First-principles data

When Pd2Cd3 (P4132, No. 213) is calculated with r2SCAN+rVV10, the theoretical band gap is 0.00 eV. When Hf2Nb4Ge3C4 (P-6m2, No. 187) is calculated with r²SCAN, the net magnetic moment is 0.00 μB per atom. We ran r2SCAN+rVV10 on CuAu2NbSe4 (P-42m, No. 111) and found that its bulk modulus is 38 GPa. When tetragonal lithium metaborate is calculated with r²SCAN, the electronic permittivity by r2SCAN is 2.81. When UO2(SO4) (C2/c) is calculated with r2SCAN+rVV10, the net magnetic moment is 0.00 μB per atom. When the H interstitial in Ga2Ge2O7 (P21/c, No. 14) is calculated with r2SCAN, against HSE06's band edges, the defect's donor level, below the conduction-band bottom is 0.12 eV, the defect's deepest level, from the nearer band edge is 0.12 eV and the formation energy of interstitial H⁺ at the valence-band top, from H2 gas is -2.70 eV. We ran r2SCAN+U on CuMnTiO4 (Imma) and found that its density is 5.02 g/cm³ and its energy above competing phases is 82 meV/atom. We ran HSE06 with spin-orbit coupling on LiAg5Br6 (P3m1) and found that its excess of the least direct gap over the band gap by HSE06 with spin-orbit coupling is 0.00 eV and its narrowing of HSE06's band gap by spin-orbit coupling is 0.05 eV. When the (001) surface of GaSn2Bi (I-42d) is calculated with r2SCAN+rVV10, the surface energy is 0.62 J/m². We ran HSE on Li3Ba5Ag2Te5F5 (P2/c, No. 13) and found that its theoretical band gap is 3.21 eV. When SbAsPCl13 (Cmc21) is calculated with r2SCAN+rVV10, the net magnetic moment is 0.00 μB per atom. We ran r2SCAN+U on the (010) facet of Ni-diopside (CaNiSi2O6) and found that its surface energy is 1.08 J/m².